Calculated properties

PBEsol gives B2NAs [R3m] an energy of formation of 0.1 eV per atom.